Calculated properties

GGA-PBEsol gives Ti<sub>2</sub>Cu<sub>2</sub>GeSiSb<sub>2</sub> [P-4m2, No. 115] a volume per atom of 16 Å^3/atom.
GGA-PBEsol predicts that Ca3NiMnO6 [R-3c] (-3.6% biaxial strain in the (11-20) plane) (remark: not the ground state; doubtful: two programs disagree under PBEsol) has a 50th-percentile optical transition energy of 5.880 eV.
HSE06+D3(BJ) predicts that HfPt<sub>2</sub>Se<sub>4</sub>Te<sub>2</sub> [Cm, No. 8] has a calculated minimum direct band gap of 0.779 eV.
MACE-MPA-0+D3(BJ) (machine-learned potential) predicts that InAlS<sub>2</sub>Se [Cmc2<sub>1</sub>, No. 36] (+3% biaxial strain parallel to (010)) has a strain energy of 15.17 meV per atom and a ⟨σ<sub>∥</sub>⟩ (tension positive) of 3.419 GPa.